- YGa2 [P6/mmm], +3.6% biaxial strain in the (0001) plane: GGA-PBEsol (remark: without LO-TO splitting) highest Γ-point phonon frequency 240 cm^-1
- rhombohedral sodium azide, -1.6% (0001) biaxial strain: GGA-PBEsol (remark: without LO-TO splitting) highest Γ-point phonon frequency 2262 cm^-1
- D022 TaNi3 [I4/mmm]: GGA-PBEsol (remark: without LO-TO splitting) highest Γ-point phonon frequency 254 cm^-1
- WIrGe2 [Fm-3m]: GGA-PBEsol (remark: without LO-TO splitting) highest Γ-point phonon frequency 210 cm^-1
- AgIn [P-3m1]: PET-OMAD-S (machine-learned potential) (remark: without LO-TO splitting) highest Γ-point phonon frequency 159 cm^-1
- Ti2MoCN2 [I4mm]: PET-OMat-S (machine-learned potential) (remark: without LO-TO splitting) highest Γ-point phonon frequency 685 cm^-1
- half-Heusler ScNiSb: GGA-PBEsol (remark: without LO-TO splitting) highest Γ-point phonon frequency 247 cm^-1
- alpha-lithium aluminium oxide [R-3m]: PET-OMAD-S (machine-learned potential) (remark: without LO-TO splitting) highest Γ-point phonon frequency 690 cm^-1
- AlB2-type VB2 [P6/mmm]: GGA-PBEsol (remark: without LO-TO splitting) highest Γ-point phonon frequency 945 cm^-1
- SrAl4 [I4/mmm], same cell size and shape as SrGa4: MACE-MPA-0 (machine-learned potential) (remark: without LO-TO splitting) highest Γ-point phonon frequency 368 cm^-1
- gamma titanium monoaluminide, +3% (001) biaxial strain: GGA-PBEsol (remark: without LO-TO splitting) highest Γ-point phonon frequency 309 cm^-1
- InAl2P2As [P3m1]: GGA-PBEsol (remark: without LO-TO splitting) highest Γ-point phonon frequency 434 cm^-1